DFT results

| Crystal | Space group | Method | Result |
|---|---|---|---|
| Mg2AsI | R3m | PET-OMat-S (machine-learned potential) | cell volume per atom 33.1 Å³ per atom |
| KAgSb2S4 | C2 | PBEsol+D3 | direction-averaged hole mass mh (harmonic mean) 0.351 mₑ |